Calculated properties

InGaZnO4 in a low-density amorphous state at 4.75 g/cm³, O atom (bonded to 2 In and 1 Zn; 4.00 Å from the defect) at interstitial H (charge -1; as a hydroxyl; nearest metals Zn at 2.5 Å, In at 2.7 Å, In at 2.7 Å, Ga at 2.9 Å and Ga at 3.6 Å)
functional: LAK on r²SCAN geometries
remark: such values missed their lab check; a learned potential made the glass; it may ionize in a larger cell; metals trap two of the electrons, and in HSE06 such forms are almost never as stable as charge +1
NQCC C_Q for ¹⁷O: 3.74 MHz